DFT results

r2SCAN+rVV10 predicts that Ag2PdI4 (#64) has a conduction-band density of states effective mass of 4.21 m_e, a m*_e along the lightest axis of 1.19 m_e, a maximum directional electron effective mass of 1.88 m_e, a splitting between the lowest and next conduction bands at the conduction band minimum of 0.12 eV, a hole DOS mass of 0.77 m_e and a hole effective mass in the lightest direction of 0.33 m_e.
r2SCAN+rVV10 gives Cs2MnTe2 (#72) a conduction-band density of states effective mass of 1.10 m_e, a m*_e along the lightest axis of 0.72 m_e, a maximum directional electron effective mass of 1.81 m_e, a splitting between the lowest and next conduction bands at the conduction band minimum of 0.28 eV, a hole DOS mass of 6.53 m_e and a hole effective mass in the lightest direction of 2.87 m_e.
r²SCAN predicts that SiI (#194) has a conduction-band density of states effective mass of 0.54 m_e, a m*_e along the lightest axis of 0.25 m_e, a maximum directional electron effective mass of 0.92 m_e, a splitting between the lowest and next conduction bands at the conduction band minimum of 0.11 eV, a hole DOS mass of 1.45 m_e and a hole effective mass in the lightest direction of 0.82 m_e.
r2SCAN+rVV10 gives MgAl2Te4 (#166) a conduction-band density of states effective mass of 1.39 m_e, a m*_e along the lightest axis of 0.28 m_e, a maximum directional electron effective mass of 0.58 m_e, a splitting between the lowest and next conduction bands at the conduction band minimum of 0.34 eV, a hole DOS mass of 5.75 m_e and a hole effective mass in the lightest direction of 1.15 m_e.
r²SCAN gives NaCrSe2 (R-3m) a conduction-band density of states effective mass of 1.15 m_e, a m*_e along the lightest axis of 0.46 m_e, a maximum directional electron effective mass of 0.72 m_e, a splitting between the lowest and next conduction bands at the conduction band minimum of 1.13 eV, a hole DOS mass of 2.47 m_e and a hole effective mass in the lightest direction of 1.55 m_e.
r²SCAN predicts that Ba2BiPaO6 (#148) has a conduction-band density of states effective mass of 40.24 m_e, a splitting between the lowest and next conduction bands at the conduction band minimum of 0.44 eV, a hole DOS mass of 2.05 m_e, a hole effective mass in the lightest direction of 0.97 m_e, a highest hole effective mass in any crystal direction of 1.02 m_e and a splitting between the top two valence bands at the VBM of 1.33 eV.
r²SCAN predicts that HgZnI4 (P21/m) has a conduction-band density of states effective mass of 0.27 m_e, a m*_e along the lightest axis of 0.24 m_e, a maximum directional electron effective mass of 0.35 m_e, a splitting between the lowest and next conduction bands at the conduction band minimum of 0.66 eV, a hole DOS mass of 2.10 m_e and a hole effective mass in the lightest direction of 0.64 m_e.
r²SCAN gives Sb2(AsO4)(PO4) (#11) a conduction-band density of states effective mass of 2.15 m_e, a m*_e along the lightest axis of 0.75 m_e, a maximum directional electron effective mass of 3.01 m_e, a splitting between the lowest and next conduction bands at the conduction band minimum of 0.05 eV, a hole DOS mass of 3.23 m_e and a hole effective mass in the lightest direction of 0.52 m_e.